Simulation summary

With r²SCAN+D3(BJ)-ATM, we obtain for Cu2ZnGeTe4 [I-4] (+1% uniaxial strain along [100]) a strain energy of 0.400 meV/atom and a uniaxial stress (tension positive) of 0.484 GPa.
With optPBE-vdW, we obtain for trigonal ZrSnPtS6 [P3m1] (applied [1-100]–[0001] shear of +0.75%) a strain energy of 0.036 meV/atom and a shear stress σs of 0.064 GPa.
Calculations on rhombohedral B2AsSb [R3m] ((0001)-plane biaxial strain: +2.4%, cell clamped out of plane) with TM yield a strain energy of 16.77 meV/atom and an average of the two in-plane principal stresses (tension taken as positive) of 6.835 GPa.
Calculations on SbO2At [Cmcm] (+2% biaxial strain in the (001) plane, other dimensions held) with HSE06+D3(BJ) yield a strain energy of 11.25 meV/atom and an average of the two in-plane principal stresses (tension taken as positive) of 4.428 GPa.
With PET-MAD-S 1.6+D3(BJ) (machine-learned potential), we obtain for rhombohedral GaBP2 [R3m] (uniaxial strain ε = -1.5% along [1-100]) a strain energy of 2.159 meV/atom and a uniaxial stress (tension positive) of -2.991 GPa.
With PET-OMAD-S (machine-learned potential), we obtain for tetragonal Ta2CrIr [P4/mmm] (biaxially strained by -1.2% in the (001) plane) a strain energy of 3.975 meV/atom and an average of the two in-plane principal stresses (tension taken as positive) of -3.227 GPa.
With r²SCAN+rVV10+SOC, we obtain for trigonal K2ThBr6 [P-31m] (uniaxial strain ε = +1% along [11-20]) a strain energy of 0.155 meV/atom and a uniaxial stress (tension positive) of 0.130 GPa.
Calculations on rhombohedral Be2Mg2Se3Te [R3m] (uniaxial strain ε = +1% along [1-100]) with r²SCAN yield a strain energy of 0.468 meV/atom and a uniaxial stress (tension positive) of 0.644 GPa.
Calculations on ε1-Cu3Ge (biaxially strained by -1.5% in the (001) plane) with PET-OMat-S (machine-learned potential) yield a strain energy of 3.158 meV/atom and an average of the two in-plane principal stresses (tension taken as positive) of -2.740 GPa.
Calculations on triclinic ordered MgAs0.5P3.5 [P1] (biaxially strained by +2% in the (001) plane) with r²SCAN yield a strain energy of 5.725 meV/atom and an average of the two in-plane principal stresses (tension taken as positive) of 2.215 GPa.
Calculations on tetragonal ordered Cs0.25K0.75H [I4/mmm] ((001)-plane biaxial strain: +2.4%, cell clamped out of plane) with LDA yield a strain energy of 2.917 meV/atom and an average of the two in-plane principal stresses (tension taken as positive) of 0.849 GPa.
With revPBE0, we obtain for HgZn3STe3 [P3m1] (+2.4% biaxial strain in the (10-10) plane) a strain energy of 8.790 meV/atom and an average of the two in-plane principal stresses (tension taken as positive) of 2.004 GPa.
With PET-MAD-S 1.6 (machine-learned potential), we obtain for rhombohedral Mg2In2O5 [R3m] (uniaxial strain ε = -1.5% along [0001]) a strain energy of 1.629 meV/atom and a uniaxial stress (tension positive) of -2.669 GPa.
With GGA-PBEsol, we obtain for tetragonal TaTe4 [P4/mcc] (uniaxial strain ε = +0.8% along [001]) a strain energy of 0.553 meV/atom and a uniaxial stress (tension positive) of 0.774 GPa.
With PET-OMAD-S+D3(BJ) (machine-learned potential), we obtain for rock-salt NaBr [Fm-3m] (uniaxial strain ε = +2% along [110]) a strain energy of 0.880 meV/atom and a uniaxial stress (tension positive) of 0.574 GPa.
With rVV10, we obtain for orthorhombic ordered TlI0.5Cl0.5 [Amm2] (biaxially strained by -0.5% in the (001) plane) a strain energy of 0.262 meV/atom and an average of the two in-plane principal stresses (tension taken as positive) of -0.237 GPa.